Simulation summary

DFT-LDA run on Cu₃SbSe₄ (I4̄2m), lead substituting for copper (site 2 of 2), 8.33% Pb substitution finished: DOS near E_F (about ±0.4 eV) = 0.434 states/eV per atom